DFT results

[GGA-PBEsol] hafnium(IV) oxide, (001)-oriented slab, about 8 Å thick: conduction band minimum below the vacuum level = 2.06 eV
[LDA] dibismuth triselenide [Pnma], (0 1 0) surface, 8.2 Å film: conduction band minimum below the vacuum level = 4.30 eV
[PW91] Ga2NP [P3m1], (11-20) surface, 7.1 Å film: conduction band minimum below the vacuum level = 4.31 eV
[HSE06@PBE] α-anhydrous cadmium sulfate, (1 0 0) surface, 6.6 Å film: conduction band minimum below the vacuum level = 4.28 eV